First-principles data

| Compound | Space group | Method | Remark | Highest Γ-point phonon frequency [1/cm] |
|---|---|---|---|---|
| tetragonal Ag₂CuAsSe₄ | I4̄, No. 82 | PBEsol | without LO-TO splitting | 237 |